| crystal | symmetry | system | method | remark | result |
|---|---|---|---|---|---|
| bulk 2H-WS2 | - | N hopping between interstitial positions, singly negative | DFT (r2SCAN) | this method missed its lab check | migration barrier in the (0 0 1) plane 2.62 eV |
| (ZnxMg1−x)2PN3 (x = 0.375) | Cmc21 | random substitutional alloy | DFT (r2SCAN) | - | ΔH_mix 0.5 meV atom⁻¹; symmetric Margules parameter W 0.006 eV per shared site; ρ 3.96 g cm⁻³; (V − V_Vegard)/V_Vegard 0.0 % |
| BaAlGeF | P4/nmm | (100) surface plane, outermost layer BaAlGeF, subsurface BaAlGeF | DFT (r2SCAN) | - | surface energy σ 0.70 J m⁻² |
| ZnPt2AuO6 | Cmmm | (021) surface plane, outermost layer 2 O, subsurface O | DFT (r2SCAN) | - | surface energy σ 0.84 J m⁻² |
| RhGeTe | Pbca | As replacing Te | r2SCAN with HSE06 band edges | - | acceptor ionization energy (0/-1) 0.01 eV; (0/-1) level's depth below the conduction band minimum 0.65 eV |
| C4H4CaO6 | C2/c | vacancy on the C sublattice, at (0.17, 0.19, 0.78), Wyckoff 8f, μi from equilibrium with the crystal's decomposition phases | r2SCAN+rVV10 with HSE06 band edges | further charges may be stable | defect formation energy at the valence band maximum (q = +2) -2.45 eV; defect formation energy at the valence band maximum (q = +1) -0.23 eV; defect formation energy at the valence band maximum (q = 0) 0.43 eV |
| Y4Si2O7S3 | I41/amd | F on O's site, site 16h at 0 0.02 0.17 | hybrid DFT (HSE06) | - | (+1/-1) level relative to the valence band maximum 3.37 eV; (+1/-1) level's depth below the conduction band minimum 0.17 eV |
| ordered Hg0.75Cd0.25S | Pmn21 | vanadium replacing Cd, growth conditions giving the lowest defect formation energy | r2SCAN+rVV10 with HSE06 band edges | further charges may be stable | formation energy (EF = Eg/2) 0.22 eV |
| CsAgO | I4/mmm | H in an interstitial position | DD-RSH-CAM | - | (+1/0) level relative to the valence band maximum 3.48 eV; donor ionization energy (+1/0) 0.83 eV; acceptor ionization energy (0/-1) 3.80 eV; (0/-1) level's depth below the conduction band minimum 0.51 eV |
| MnCN2 | R-3m | (11-20) surface plane, outermost layer MnCN2, subsurface MnCN2, from the bulk band edges | DFT (r2SCAN) | - | ionization potential (IP) 4.54 eV |
| Ga2SnSe4 | Cccm | (001) surface plane, outermost layer half a plane of Sn, subsurface Se | r2SCAN+rVV10 | - | tensile surface stress τ averaged over in-plane directions -0.1 N/m |
| Cu2FeSnSe4 | I-42m | (110) surface plane, outermost layer half a plane of Se, subsurface 2 Cu | DFT (r2SCAN) | - | work function φ 5.29 eV |
| ordered Hf0.5Zr0.5O2 | Pc | defect pair of Sr replacing Hf and Sr replacing Hf, alloy in an ordered configuration | hybrid DFT (HSE06) | - | μ_spin(q = -2) 0 μB |
| MgHgSi2P4 | I-4 | La on Hg's site, in the growth that favours it most | r2SCAN with HSE06 band edges | - | formation energy (EF = Eg/2) 1.93 eV |
| C12H16AgBF4N4O2 | P-4 | (001) surface plane, outermost layer 2 H, subsurface 2 H, 2 C, 2 H (out of H2N2), C2O, 2 H, 2 C, 2 N (out of H2N2), 2 F and AgB | r2SCAN+rVV10 | - | cleavage energy per unit area 38.2 meV Å⁻²; tensile surface stress τ averaged over in-plane directions -0.1 N/m |
| CaSi3 | I4/mmm | (001) surface plane, outermost layer 2 Ca, subsurface Ca | DFT (r2SCAN) | - | work function φ 2.48 eV |